{"formula": "tetragonal tristrontium aluminate", "sg": "I4/mmm, No. 139", "xc": "rigid-ion Morse (force field)", "lowest Γ-point phonon frequency excluding acoustic modes (imaginary reported as negative) [cm-1]": 80.98}
{"formula": "stannite Cu₂HgSnTe₄", "case": "Mo incorporated on the Cu sublattice, 1 out of 8", "xc": "vdW-DF-C09", "remark": "doubtful: it includes the strain energy of another functional's geometry", "substitutional energy [eV]": 2.18}
{"formula": "cubic Ag₃AsSe₄", "sg": "P4̄3m, No. 215", "case": "Cl incorporated on the Se sublattice, 1 out of 16", "xc": "HSEsol", "remark": "doubtful: the run may have ended in a false, metastable or unconverged electronic or spin state", "D(E) averaged from about 0.4 eV below to about 0.4 eV above EF [states/eV per atom]": 0.268}
{"formula": "orthorhombic Au₃Cu₄", "sg": "Fmmm, No. 69", "xc": "MS-B86bl", "D(E) averaged from about 0.4 eV below to about 0.4 eV above EF [states/eV per atom]": 0.291}
{"formula": "monoclinic MgTi₅N₆", "sg": "C2/m, No. 12", "xc": "PBEsol", "formation energy from the elements [eV/atom]": -1.79}
{"formula": "hexagonal Ba₂AgAuAs₂", "sg": "P6̄m2, No. 187", "case": "(112̄0) slab, film 6.8 angstroms in thickness", "xc": "PET-OMat-S (machine-learned potential)", "specific surface energy [J m-2]": 0.63}
{"formula": "SnSi2Ge3", "sg": "C2/m", "case": "(100) surface, 17.2 Å film, hydrogen-capped", "xc": "r2SCAN", "ionization potential (IP) [eV]": 4.55}
{"formula": "orthorhombic Ba₃SrSeTe₃", "sg": "Amm2, No. 38", "xc": "HSEsol", "remark": "doubtful", "effective mass of electrons [mₑ]": 0.37}
{"formula": "trigonal Cr₄VTe₈", "sg": "P3̄m1, No. 164", "case": "As incorporated on the Te sublattice (4-fold site), 1 out of 16", "xc": "PBEsol", "substitutional energy [eV]": 0.30}
{"formula": "orthorhombic TlSnBr₃", "sg": "Cmcm, No. 63", "case": "S incorporated on the Br sublattice (4-fold site), 1 out of 18", "xc": "r2SCAN", "unit-cell parameter a [angstrom]": 4.492, "cell parameter along the b axis [angstrom]": 13.83, "c-axis length [angstrom]": 10.84, "avg. dopant–NN distance (4 neighbors) [angstrom]": 2.848, "atomic volume change ΔΩ/Ω0 [%]": -1.254}
{"formula": "monoclinic Ti₂VSe₆", "sg": "C2/m, No. 12", "xc": "optB88-vdW", "remark": "doubtful: it includes the strain energy of another functional's geometry", "formation energy from the elements [eV/atom]": -1.04}
{"formula": "monoclinic Mg₃Cd₂Zn₃Se₈", "sg": "Pm, No. 6", "case": "Sb incorporated on the Se sublattice (site 7 of 8), 1 out of 16", "xc": "r2SCAN", "unit-cell parameter a [angstrom]": 7.194, "cell parameter along the b axis [angstrom]": 4.160, "c-axis length [angstrom]": 14.05, "avg. dopant–NN distance (4 neighbors) [angstrom]": 2.755, "atomic volume change ΔΩ/Ω0 [%]": 1.493}
{"formula": "ScMn4Al8", "sg": "I4/mmm", "case": "neutral Al vacancy (14-fold site), 26-atom cell, from the pure elements", "xc": "HSE06", "remark": "doubtful: it includes the strain energy of another functional's geometry", "ΔEf [eV]": -4.70}
{"formula": "TaWCo4", "sg": "P-3m1", "case": "(10-10) surface, 12.1 Å film", "xc": "PBEsol", "specific surface energy [J m-2]": 3.19}
{"formula": "trigonal SrPtIn", "sg": "P31m, No. 157", "case": "Pb incorporated on the In sublattice, 1 out of 9", "xc": "r2SCAN+SOC", "remark": "doubtful: it includes the strain energy of another functional's geometry", "substitutional energy [eV]": 0.24}
{"formula": "rhombohedral Co₂Ni₃", "sg": "R3̄m, No. 166", "case": "(0001) slab, film 10.0 angstroms in thickness", "xc": "PBEsol+DMFT", "max. long-lived d moment (PM state) [μ_B]": 1.027, "maximum equal-time d-shell moment [μ_B]": 1.675, "quasiparticle mass enhancement 1/Z": 2.682}